- α-cristobalite SiO2(101) with 4.9 F per nm², etch step (*O)2SiF2 + F(g) → (*O)SiF3 + *O• (F• breaking the Si-O back bond, from the Si side; once the site has reacted with 1 HF), 1.63 nm² cell: transition-state theory on HSE06-D3(BJ)//r2SCAN+rVV10 (remark: this method missed its lab check on barriers; a barrierless path may exist; a structure isn't fully relaxed; semilocal DFT tends to lower or remove radicals' barriers) common logarithm of the reaction frequency per free site in s⁻¹ at 25 °C, gas supplied at 1 Torr 3.8, common logarithm of the reaction frequency per free site in s⁻¹ at 250 °C, gas supplied at 1 Torr 3.9, common logarithm of the reaction frequency per free site in s⁻¹ at 600 °C, gas supplied at 1 Torr 4.0
- β-Si3N4(0001) with 6.0 NH2 and 6.0 NH per nm², reaction N-SiF3* + NH3 → N-SiF2(NH2)* + HF (co-reactant's ligand exchange; following N-H* + SiF4 → N-SiF3* + HF; the grafted Si is bonded to one NH of the surface), 1.50 nm² cell: transition-state theory on HSE06-D3(BJ)//r2SCAN+rVV10 with a ωB97M-V cluster correction (remark: r2SCAN+rVV10 missed its lab check on barriers; the products lie above the transition state) log10 of the number of barrier crossings per second per free site from the gas at 1 Torr and 100 °C -4.0, log10 of the number of barrier crossings per second per free site from the gas at 1 Torr and 200 °C -2.9, log10 of the number of barrier crossings per second per free site from the gas at 1 Torr and 300 °C -2.2, log10 of the number of barrier crossings per second per free site from the gas at 1 Torr and 400 °C -1.6, log10 k for the surface reaction of the adsorbed reactant (k in s⁻¹, 100 °C) 2.4, log10 k for the surface reaction of the adsorbed reactant (k in s⁻¹, 200 °C) 4.6
- (111)-oriented silicon in which every top surface atom carries one Br atom, etch step (*Si)3SiBr + MeOH(g) → (*Si)3Si(OCH3) + HBr(g) (MeOH replacing Br), periodic slab with a lateral area of 1.15 nm²: transition-state theory on HSE06-D3(BJ)//r2SCAN+rVV10 with a ωB97M-V cluster correction (remark: r2SCAN+rVV10 missed its lab check on barriers) decadic logarithm of the barrier-crossing frequency per vacant site in s⁻¹ from the gas at 1 Torr and 25 °C -40.3, decadic logarithm of the barrier-crossing frequency per vacant site in s⁻¹ from the gas at 1 Torr and 250 °C -23.1, decadic logarithm of the barrier-crossing frequency per vacant site in s⁻¹ from the gas at 1 Torr and 600 °C -13.9, log₁₀ of the surface reaction rate constant k (s⁻¹) from the adsorbed state at 25 °C -33.8, log₁₀ of the surface reaction rate constant k (s⁻¹) from the adsorbed state at 250 °C -15.4
- (111)-oriented germanium in which every top surface atom carries one H atom, etch step (*Ge)GeH2F + H2O(g) → *GeH + GeH2F(OH)(g) (H2O breaking the last Ge-Ge back bond), periodic slab with a lateral area of 1.25 nm²: transition-state theory on RPBE//r2SCAN+rVV10 (remark: r2SCAN+rVV10 missed its lab check on barriers) decadic logarithm of the barrier-crossing frequency per vacant site in s⁻¹ from the gas at 1 Torr and 25 °C -22.6, decadic logarithm of the barrier-crossing frequency per vacant site in s⁻¹ from the gas at 1 Torr and 250 °C -12.0, decadic logarithm of the barrier-crossing frequency per vacant site in s⁻¹ from the gas at 1 Torr and 600 °C -6.2